Simulation summary

Q: What does PET-MAD-S 1.6 (machine-learned potential) give for ordered Mg0.5Hg0.5S (R3m, no. 160) (-1.5% biaxial strain in the (0001) plane)?
A: The average volume per atom is 24 Å3/atom.

Q: What does r2SCAN+D3(BJ) give for HfSnS2Se2 (P3m1) (-2.25% uniaxial strain along [11-20], other dimensions held) (remark: without LO-TO splitting)?
A: The top zone-centre optical mode is 340 cm-1.

Q: What does optB86b-vdW give for Pb2F2ClBr (P4mm, no. 99) (+3% uniaxial strain along [100], other dimensions held)?
A: The conduction-band effective mass is 0.46 m₀.

Q: What does GFN1-xTB (tight binding) give for wurtzite GaAs (+1.5% uniaxial strain along [0001])?
A: The min. optical phonon freq. at Γ (imag. as negative) is 48.67 cm-1.

Q: What does r2SCAN+D3(BJ) give for TaGe2Sb (P3m1)?
A: The ρ_calc is 7.639 g/cc, the mean distance to the closest neighbouring atom is 2.658 angstrom, the lattice parameter a is 4.054 angstrom, the c-axis length is 20.53 angstrom and the first-shell ⟨d⟩ at the Ta site is 2.728 angstrom.

Task: estimate the PET-MAD-S 1.6 (machine-learned potential) result for ordered Na0.75Li0.25S (P-6m2, no. 187) (-3% uniaxial strain along [0001]).
Answer: average volume per atom 20 Å3/atom

Task: estimate the PET-MAD-S 1.6 (machine-learned potential) result for intermetallic AgCu2Au (P3m1, no. 156) (-1.2% biaxial strain in the (10-10) plane).
Answer: ΔE vs. the undeformed cell 2.257 meV per atom and average in-plane normal stress (+ tensile, − compressive) -2.052 GPa

Q: What does DFT (PBEsol) give for CTa2 (P-3m1) (on the lattice of CV2)?
A: The min. optical phonon freq. at Γ (imag. as negative) is 175.3 cm-1.